a regular Si-Si bond near the interface of SiO2 on Si0.75Ge0.25(001) strained to Si, 1.6 Å into the Si0.75Ge0.25 from interface 1, total charge 0, reaction: Si-Si + H2S → Si-SH + H-Si by HSE06 + transition-state theory with a kT/h prefactor (remark: one path at one site in one model; an end point may not be fully relaxed; more than one step, with one saddle converged; the reactants have a lower arrangement; not checked against measurements) → log10 of the zero-point-corrected forward rate per second (at 125 °C) -13.6, log10 of the zero-point-corrected forward rate per second (at 400 °C) -2.6
SiO₂ on a Si(001) substrate (model #3), Si dangling bond (backed by three Si, a model of the Pb1 centre) near the interface, 1.0 Å into the Si from interface 1, total charge 0, reaction: Si-H → H in one of that atom's back bonds by RPBE + transition-state theory with a kT/h prefactor (remark: one path at one site in one model; the same calculation in HSE06 missed its lab check) → log10 of the zero-point-corrected forward rate per second (at 125 °C) -9.6, log10 of the zero-point-corrected forward rate per second (at 400 °C) -0.2
Ge•(Si₂Ge) dangling bond near the relaxed Si₀.₂₅Ge₀.₇₅(001)/SiO₂ boundary, 0.9 Å into the Si0.25Ge0.75 from interface 1, total charge 0, reaction: Ge-H + H′2 → Ge-H′ + HH′ by r2SCAN + transition-state theory with a kT/h prefactor (remark: one path at one site in one model; the same calculation in HSE06 missed its lab check) → log10 of the zero-point-corrected forward rate per second (at 125 °C) -24.4, log10 of the zero-point-corrected forward rate per second (at 400 °C) -8.9
O vacancy near the interface of amorphous Al₂O₃ on monolayer WSe₂, 3.2 Å into the amorphous Al2O3 from interface 1, total charge +1, reaction: H in the O vacancy → the vacancy + H on a nearby anion by HSE06+D3(BJ) + transition-state theory with a kT/h prefactor (remark: one path at one site in one model; an end point may not be fully relaxed; may include a change elsewhere in the stack; a higher saddle may be missing; not checked against measurements) → log10 of the zero-point-corrected forward rate per second (at 125 °C) -23.7, log10 of the zero-point-corrected forward rate per second (at 400 °C) -8.5